Mo at the (11-24)[1-100] symmetric tilt grain boundary in hcp Ru, substituting on the most open Ru site, one solute atom per 0.65 nm² | r²SCAN (remark: this method missed its lab check) | segregation energy relative to a substitutional site in bulk Ru (negative = favorable segregation): -0.10 eV